Calculated properties

crystal  space group  method  remark  energy of formation [eV per atom]
Ag₁₂Sn₃Sb  No. 25  r2SCAN meta-GGA  -  0.02
PbSiCSn  No. 160  PET-OMat-S (machine-learned potential)  doubtful: it includes the strain energy of another functional's geometry  0.48